Calculated properties

r²SCAN gives an O atom (bonded to 1 In, 2 Ga and 1 Zn; 2.64 Å from the defect) at interstitial H (charge -1; as H on metal; nearest metals Ga at 1.7 Å, Zn at 1.8 Å, Ga at 2.9 Å, Zn at 2.9 Å and Ga at 3.2 Å) in amorphous InGaZnO4 (remark: such values missed their lab check; a learned potential made the glass; usually not the lowest form at this charge) a quadrupole coupling C_Q of ¹⁷O of -3.03 MHz and a field-gradient asymmetry η of 0.73.